Compound  Theory  Remark  Minimum energy thermochemically required for the reaction at 0 K [eV]
electron-impact dissociative attachment of LuBr3 gas forming LuBr2 and Br⁻  B2GP-PLYP-D3(BJ)//ωB97X-D3(BJ)  not checked against measurements  1.30
gas-phase dissociative electron attachment e⁻ + Sn(tBu)(NMe2)3 → Sn(tBu)(NMe2)2 + NMe2⁻  r²SCAN-D4//ωB97X-D3(BJ)  not checked against measurements  1.62
gas-phase dissociative electron attachment e⁻ + Si(OH)(OEt)3 → Si(OH)(OEt)2⁻ + OEt  B2GP-PLYP-D3(BJ)//ωB97X-D3(BJ)  not checked against measurements; a structure keeps a stray imaginary mode  3.98
gas-phase dissociative ionization e⁻ + GaMe2(OEt) → GaMe2⁺ + OEt + 2 e⁻  B2GP-PLYP-D3(BJ)//ωB97X-D3(BJ)  not checked against measurements; a structure keeps a stray imaginary mode  10.00
gas-phase dissociative electron attachment e⁻ + AlMe(OH2) → Al(OH2)⁻ (rearranged) + CH3  B2GP-PLYP-D3(BJ)//ωB97X-D3(BJ)  not checked against measurements  0.17
gas-phase dissociative ionization e⁻ + AuMe(C2H4) → Au(C2H4)⁺ + CH3 + 2 e⁻  r²SCAN-D4//ωB97X-D3(BJ)  not checked against measurements  10.12
gas-phase dissociative electron attachment e⁻ + GeH2(iPr) → GeH(iPr) + H⁻  B2GP-PLYP-D3(BJ)//ωB97X-D3(BJ)  not checked against measurements  1.85
the gas-phase dissociative ionization e⁻ + AlCl2(OCH2CF3) → AlCl2 + OCH2CF3⁺ (rearranged) + 2 e⁻  B2GP-PLYP-D3(BJ)//ωB97X-D3(BJ)  not checked against measurements  12.84
dissociative electron ionisation of an isolated InCl2(OH2) molecule giving neutral InCl(OH2), Cl⁺ and 2 outgoing electrons  ωB97M-V//ωB97X-D3(BJ)  not checked against measurements  15.13
electron-impact dissociative attachment of SnHBr gas forming SnH and Br⁻  B2GP-PLYP-D3(BJ)//ωB97X-D3(BJ)  not checked against measurements  0.10
gas-phase dissociative ionization e⁻ + SH(NEt2) → SH⁺ + NEt2 + 2 e⁻  B2GP-PLYP-D3(BJ)//ωB97X-D3(BJ)  not checked against measurements  12.72
gas-phase ion-pair process e⁻ + AlH2(NH2) → AlH2⁺ + NH2⁻ + e⁻  CCSD(T)//ωB97X-D3(BJ)  not checked against measurements  11.05